Calculated properties

Task: estimate the PBEsol+DMFT result for the (101) surface of FeZn (P4/mmm) (10.5 Å film).
Answer: highest long-lived on-site d-electron moment in the paramagnetic (PM) phase 2.099 μ_B and largest instantaneous d-shell magnetic moment 2.459 μ_B

Q: What does PBEsol+DMFT give for La2MnRh4Ge3 (P-4m2) (remark: not the ground state)?
A: The highest long-lived on-site d-electron moment in the paramagnetic (PM) phase is 3.655 μ_B and the largest instantaneous d-shell magnetic moment is 3.794 μ_B.

Q: What does PBEsol+DMFT give for Ge substituting for Cr (Ge_Cr) in CrIr3 (Pm-3m) (1 in every 8 substituted)?
A: The highest long-lived on-site d-electron moment in the paramagnetic (PM) phase is 1.194 μ_B and the largest instantaneous d-shell magnetic moment is 2.342 μ_B.

Task: estimate the PBEsol+DMFT result for TiTa2Si2 (P4/mbm).
Answer: highest long-lived on-site d-electron moment in the paramagnetic (PM) phase 0.081 μ_B, largest instantaneous d-shell magnetic moment 1.592 μ_B and mass enhancement factor 1.071

Task: estimate the PBEsol+DMFT result for Fe2PtNi (I4/mmm).
Answer: highest long-lived on-site d-electron moment in the paramagnetic (PM) phase 2.462 μ_B and largest instantaneous d-shell magnetic moment 2.732 μ_B

Task: estimate the PBEsol+DMFT result for Cd4FeOTeSe3 (P1).
Answer: highest long-lived on-site d-electron moment in the paramagnetic (PM) phase 3.359 μ_B and largest instantaneous d-shell magnetic moment 3.423 μ_B

Q: What does PBEsol+DMFT give for the (001) face of VAl12 (Im-3) (slab thickness = 7.5 Å)?
A: The highest long-lived on-site d-electron moment in the paramagnetic (PM) phase is 0.903 μ_B, the largest instantaneous d-shell magnetic moment is 2.124 μ_B and the mass enhancement factor is 1.364.

Q: What does PBEsol+DMFT give for Ti3Cu2O (P4132)?
A: The highest long-lived on-site d-electron moment in the paramagnetic (PM) phase is 0.279 μ_B and the largest instantaneous d-shell magnetic moment is 1.645 μ_B.

Q: What does PBEsol+DMFT give for the (010) face of FeBi2SnO6 (P21/c) (slab thickness = 6.0 Å)?
A: The highest long-lived on-site d-electron moment in the paramagnetic (PM) phase is 3.847 μ_B and the largest instantaneous d-shell magnetic moment is 3.870 μ_B.

Task: estimate the PBEsol+DMFT result for Mn substituting for Cr (Mn_Cr) (12-fold site) in Cr5P4 (I4/m) (1 in every 15 substituted).
Answer: highest long-lived on-site d-electron moment in the paramagnetic (PM) phase 1.561 μ_B and largest instantaneous d-shell magnetic moment 2.391 μ_B

Q: What does PBEsol+DMFT give for the (001) face of Ta2Pd (Fmmm) (slab thickness = 12.8 Å)?
A: The highest long-lived on-site d-electron moment in the paramagnetic (PM) phase is 0.028 μ_B, the largest instantaneous d-shell magnetic moment is 0.815 μ_B and the mass enhancement factor is 1.006.

Task: estimate the PBEsol+DMFT result for the (110) face of Z-phase TaCrN (slab thickness = 8.5 Å).
Answer: highest long-lived on-site d-electron moment in the paramagnetic (PM) phase 0.317 μ_B, largest instantaneous d-shell magnetic moment 2.038 μ_B and mass enhancement factor 1.227